DFT results

## tetragonal MgBeTe2 (space group I-42d), substitutional Co on the Mg site
the study of a defect in HSE06 (in r2SCAN+rVV10's lattice) results
HSE06 acceptor ionisation energy of the defect, measured from the top of the valence band: 1.96 eV
deepest defect transition level measured from the nearer of the VBM and CBM (HSE06): 0.89 eV